With LDA, we obtain for the (11-20) surface plane of KO3Br (R3m) (5.9-Å-thick slab) an IP of 6.84 eV.

With HSE, we obtain for the (010) surface plane of cotunnite hafnium dioxide (8.2-Å-thick slab) an IP of 8.19 eV.

With vdW-DF3-opt1, we obtain for a freestanding sheet of Hf3S2Se3Te (Cm) (1-layer) an IP of 5.22 eV.

With r²SCAN, we obtain for a freestanding sheet of TiP2O6F2 (P-3m1) (3 ML) an IP of 8.19 eV.

With optPBE-vdW, we obtain for the (001) surface plane of foordite tin niobate (8.3-Å-thick slab) an IP of 7.04 eV.

With MS-B86bl, we obtain for the (001) surface plane of CsAgBr2 (P4/nmm) (10.1-Å-thick slab) an IP of 4.93 eV.

Calculations on the (100) surface of KNa4I5 (Immm) (6.9 Å film) with TASK yield an IP of 5.63 eV.

Calculations on the (10-11) surface plane of KSnF3 (potassium trifluorostannate(II)) (R-3) (21.4-Å-thick slab) with mBEEF yield an IP of 5.51 eV.

With HSE, we obtain for the (010) surface plane of ordered Ga0.5Al1.5NP (Cm) (5.2-Å-thick slab) an IP of 5.83 eV.

With HSE, we obtain for the (010) surface plane of AgInTe2 (silver indium ditelluride) (Pna21) (9.1-Å-thick slab) an IP of 5.74 eV.

Calculations on the (100) surface of In2Al3N5 (C2) (10.9 Å film) with r²SCAN+D3(BJ) yield an IP of 4.09 eV.

Calculations on the (010) surface plane of AuGaTe3 (P-1) (6.4-Å-thick slab) with HISS yield an IP of 4.98 eV.

With MS-B86bl, we obtain for the (11-20) surface plane of ordered In0.25Al0.75As0.5Sb0.5 (P3m1) (4.2-Å-thick slab) an IP of 5.38 eV.

Calculations on a sheet of ZrTiI4 with HSE yield an IP of 4.46 eV.

With HSE, we obtain for the (010) surface plane of ordered Hg0.5Zn0.5S (Pmc21) (20.7-Å-thick slab) an IP of 6.30 eV.

Calculations on a freestanding sheet of ordered In0.5Ga0.5Se0.5Te0.5 (P3m1) (2 ML) with LDA (remark: doubtful) yield an IP of 5.54 eV.